According to r2SCAN+D4, the neutral V_Sb defect in antimony trisulfide (Sb2S3) (space group R-3m, #166) (35-atom supercell at -0.5% equibiaxial strain parallel to (0001), Sb-rich growth conditions) (remark: doubtful: it includes the strain energy of another functional's geometry) has an E_f of 1.36 eV.
According to r2SCAN+D3(BJ), the neutral V_B defect in boron thiophosphate (BPS4) (space group I222, #23) ((001) biaxial strain ε = +2.4%, 36-atom cell, relative to the pure elements) (remark: doubtful: it includes the strain energy of another functional's geometry) has an E_f of 3.97 eV.
According to GGA-PBEsol, a neutral O interstitial in Ba2ZrTiO6 (space group Pmm2) (40-atom cell, from the pure elements) has an E_f of 1.00 eV.
At the LDA level, the neutral Zr_Ta defect in ZrTaC2 (space group P4/mmm, #123) (32-site supercell, all Δμ = 0 relative to the elemental phases) (remark: doubtful: it includes the strain energy of another functional's geometry) shows an E_f of -0.89 eV.
At the SevenNet-0+D3(BJ) (machine-learned potential) level, a neutral Sb-on-Te antisite (3-fold site) in Sb2SeTe2 (space group R3m) (35-atom cell, from the pure elements) shows an E_f of 0.41 eV.
According to r2SCAN+SOC, the neutral V_Cu defect in IrCuAl4 (space group R-3m, #166) (24-site supercell, all Δμ = 0 relative to the elemental phases) (remark: doubtful: it includes the strain energy of another functional's geometry) has an E_f of 1.46 eV.
According to LDA, the neutral V_B defect in w-boron nitride (space group P63mc, #186) (48-atom supercell at +1.5% equibiaxial strain parallel to (0001), B-rich growth conditions) (remark: doubtful: it includes the strain energy of another functional's geometry) has an E_f of 8.62 eV.
According to r²SCAN, the neutral S_i defect in NiGaS2Br2 (space group Pmm2, #25) (24-site supercell, all Δμ = 0 relative to the elemental phases) (remark: doubtful: it includes the strain energy of another functional's geometry) has an E_f of 0.75 eV.
According to SevenNet-l3i5+D3(BJ) (machine-learned potential), the neutral V_Mo defect (next to 3 S and 3 Se) in ordered MoS0.5Se1.5 (space group P3m1, #156) (24-site supercell, all Δμ = 0 relative to the elemental phases) has an E_f of 4.18 eV.
According to GGA-PBE, the neutral V_Pd defect in shandite-type Pd3Pb2S2 (28-site supercell, all Δμ = 0 relative to the elemental phases) (remark: doubtful: it includes the strain energy of another functional's geometry) has an E_f of 0.20 eV.
At the PET-OMat-S (machine-learned potential) level, the neutral V_S defect (site 2 of 4) in a sheet of W2MoS4Se2 (27-site supercell, all Δμ = 0 relative to the elemental phases) shows an E_f of 3.14 eV.
At the optB88-vdW level, the neutral Sb_i defect in Sb2Se2Te (space group R3m, #160) ((0001) biaxial strain ε = +2%, 35-atom cell, relative to the pure elements) (remark: doubtful: it includes the strain energy of another functional's geometry) shows an E_f of 2.57 eV.
According to PET-MAD-S 1.6 (machine-learned potential), the neutral H_i defect in platinum (Pt) (27-site supercell, all Δμ = 0 relative to the elemental phases) has an E_f of 0.54 eV.
According to GGA-PBE, a neutral O vacancy in rutile HfO2 (space group P42/mnm) (24-atom cell, Hf-rich) (remark: doubtful: it includes the strain energy of another functional's geometry) has an E_f of 1.59 eV.
At the GGA-PBEsol level, the neutral F_i defect in ordered Ge0.25Si0.75 (space group R3m, #160) (in the silicon-rich limit, using a cell of 32 atoms) shows an E_f of -1.54 eV.
According to LDA, a neutral Sn interstitial in ZrSn4S10 (space group P-3m1) (45-atom cell, from the pure elements) (remark: doubtful: it includes the strain energy of another functional's geometry) has an E_f of 0.44 eV.